Computed values

crystal	space group	case	functional	result
ZnLu2O4	I4/mmm, No. 139	-	SCAN	calculated E_g^dir 3.195 eV
Ti2W2AlC3	P3m1, No. 156	(0001)-plane biaxial strain: +1%	DFT-PBE	near-Fermi-level density of states (DOS, window half-width ≈ 0.4 eV) 0.304 states/eV per atom; ΔE vs. the undeformed cell 3.456 meV/atom; average in-plane stress (tensile positive) 4.584 GPa